Calculations on Cd2HgSSe2 [P3m1] with PBEsol+D3(BJ) yield a formation energy of -0.42 eV/atom.
With PET-OMAD-S (machine-learned potential), we obtain for RuAl5 [Pmmm] a volume of 14.9 Å³/atom.
With HSE06, we obtain for AgCuZnSiTe2Se2 [P1] a formation energy of -0.39 eV/atom.
With HSE06, we obtain for Mg3Rh2Cu [P4/mmm] (remark: without LO-TO splitting) a highest zone-center phonon of 338 cm-1.
With rVV10, we obtain for HfS2Cl2 [P-1] (remark: doubtful) an electron effective mass of 2.77 m_e.
Calculations on Ba2CoO3 [Immm] with HSE06 yield a lowest optical phonon at the zone centre (negative if imaginary) of 72.34 cm⁻¹.
Calculations on Be2Zn3S4Se [I-4m2] with PBE0 yield a computed smallest direct gap of 4.565 eV, a shear modulus (Hill average) of 43.54 GPa, a Young's modulus (Hill average) of 110.8 GPa, an elastic constant C11 of 146.6 GPa, an elastic constant C12 of 31.96 GPa and an elastic constant C13 of 62.22 GPa.
Calculations on KRbLaYTe4 [P2/m] (+1.6% biaxial strain in the (001) plane, other dimensions held) with HSE06 yield a computed smallest direct gap of 2.252 eV, an energy relative to the unstrained cell of 4.100 meV/atom and a mean in-plane stress, positive in tension of 1.030 GPa.
Calculations on Li2AgPO4 [I-42m] with PBEsol yield an electron effective mass of 0.46 m_e.
Calculations on YTlPbI6 [P312] with GW (G0W0 from HSE06) yield a computed band gap of 4.68 eV.
Calculations on zinc-blende InP [F-43m] with HSE06 yield a computed smallest direct gap of 1.370 eV. When it is measured, the band gap is 1.35 eV (cubic (-43m)).
Calculations on Nb6PtAg [Pm-3] with PET-OMAD-S (machine-learned potential) yield a formation energy of -0.13 eV/atom.
With PBEsol, we obtain for ordered Cd0.5Mg0.5S0.25Te0.5Se0.25 [Amm2] a longitudinal speed of sound in a polycrystal of 3.746 km/s, a transverse speed of sound in a polycrystal of 1.762 km/s and an elastic Debye temperature of 191.6 K.
With LDA, we obtain for KLiSe [P4/nmm] a shear modulus (Hill average) of 18.72 GPa, a Young's modulus (Hill average) of 46.88 GPa, an elastic constant C11 of 61.42 GPa, an elastic constant C12 of 11.50 GPa and an elastic constant C13 of 22.11 GPa.
With HSE06, we obtain for SrLaCu2Sb2 [P-3m1] a density of states within about 0.2 eV of the Fermi level of 0.317 states/eV per atom.
Calculations on Mn2SnSe4 [P2/m] with r²SCAN (remark: without LO-TO splitting) yield a highest zone-center phonon of 231 cm-1.
Calculations on AuAlSSe [Pm] with HSE06+D3(BJ) yield a volume of 22.1 Å³/atom.
With r²SCAN, we obtain for Y2C3N6 [C2/m] (-1.5% isotropic strain within the (001) plane) a lowest optical phonon at the zone centre (negative if imaginary) of 114.3 cm⁻¹.
With r²SCAN, we obtain for Sr2CdSb2 [Cmc21] (remark: without LO-TO splitting) a highest zone-center phonon of 153 cm-1.
With PBEsol, we obtain for Ta3Mo3Sb2 [R32] an elastic constant C33 of 345.9 GPa, an elastic constant C44 of 119.8 GPa, a Poisson's ratio (Hill average) of 0.290, a longitudinal speed of sound in a polycrystal of 5.295 km/s, a transverse speed of sound in a polycrystal of 2.879 km/s and an elastic Debye temperature of 371.9 K.
With r²SCAN, we obtain for SrAl2HfO6 [R3] (remark: doubtful) a hole mass (harmonic mean over directions) of 1.765 m_e.
With PBEsol, we obtain for Rb2HOBr [P21/m] a volume of 25.6 Å³/atom.
Calculations on Zr4CN3 [Pmmm] with HISS yield a lowest optical phonon at the zone centre (negative if imaginary) of 150.3 cm⁻¹.
Calculations on Ce2AuZnSi2 [P-6m2] with WC yield a density of states within about 0.2 eV of the Fermi level of 2.470 states/eV per atom, a spin polarisation near the Fermi level of 46.17 % and a largest spin moment on one atom of 0.534 μB.